With HSE06@PBE, we obtain for aluminium orthophosphate (I-4, No. 82) (external pressure of 8 GPa) a calculated bandgap energy of 8.2 eV. Experiment gives AlPO4 (phase not stated) at ambient pressure an optical gap of 8.1 eV. With HSE06, we obtain for CoVSi (F-43m, No. 216) a calculated bandgap energy of 1.5 eV.